With transition-state theory on optB88-vdW//r2SCAN+rVV10, we obtain for the reaction Ru(cymene)(chd) → Ru(cymene)* + chd (with further changes of bonds; Ru(cymene)(chd) = (1,3-cyclohexadiene)(p-cymene)ruthenium) on amorphous SiO2 with 4.1 OH per nm² (1.45 nm² cell, gas at 10 Pa) (remark: r2SCAN+rVV10 missed its lab check on sticking probabilities; a lower path may exist; one patch of a glass that a learned potential made; other bonds change too; the products lie above the transition state; the saddle may be that of another motion; the slab has a lower form; with estimated vibrations) an Arrhenius activation energy of the reaction from the adsorbed state at 250 °C of 1.61 eV, a log10 k$_{fwd}$ (k$_{fwd}$ in s⁻¹, adsorbed reactant) at 250 °C of -3.4 and a log10 of the reaction probability at 250 °C of -9.3.

Calculations on the reaction HfCp(NMe2)3 → C11H22HfN3* + H* (by C-H scission; HfCp(NMe2)3 = (cyclopentadienyl)tris(dimethylamido)hafnium) at a full inhibitor layer of trimethylamine (bound by NMe3 → C3H8N* + ½ H2; 3.4 per nm²), less one molecule per cell, on bare W(110) surface (A = 1.48 nm², P = 10 Pa) with transition-state theory on rev-vdW-DF2//r2SCAN+rVV10 (remark: not checked against measurements; with estimated vibrations) yield an Arrhenius activation energy of the reaction from the adsorbed state at 250 °C of 0.78 eV, a log10 k$_{fwd}$ (k$_{fwd}$ in s⁻¹, adsorbed reactant) at 250 °C of 0.7, a log10(k_−1/s⁻¹) for the reverse step at 250 °C of 6.8 and a log10 of the reaction probability at 250 °C of -10.6.

With transition-state theory on rev-vdW-DF2//r2SCAN+rVV10, we obtain for the reaction N-H* + PCl3 → N-PCl2* + HCl on amorphous Si$_3$N$_4$ with 4.3 NH$_2$ and 4.3 NH per 100 Å² of surface (A = 1.16 nm², P = 10 Pa) (remark: this method missed its lab check on sticking probabilities; its edge-sharing tetrahedra may be unusually reactive; one patch of a glass that a learned potential made; the adsorbed molecule has a nearly broken bond; the slab has a lower form) an Arrhenius activation energy of the reaction from the adsorbed state at 250 °C of 0.28 eV and a log10 k$_{fwd}$ (k$_{fwd}$ in s⁻¹, adsorbed reactant) at 250 °C of 9.7.

Calculations on the reaction Ru(C6H6)(chd) → C12H13Ru* + H* (by C-H scission; Ru(C6H6)(chd) = (benzene)(1,3-cyclohexadiene)ruthenium) on bare Ru(0001) surface (A = 1.01 nm², P = 10 Pa) with transition-state theory on optB88-vdW//r2SCAN+rVV10 (remark: r2SCAN+rVV10 missed its lab check on sticking probabilities; crowded by its periodic images; the adsorbed molecule has a nearly broken bond) yield an Arrhenius activation energy of the reaction from the adsorbed state at 250 °C of 0.69 eV and a log10 k$_{fwd}$ (k$_{fwd}$ in s⁻¹, adsorbed reactant) at 250 °C of 8.2.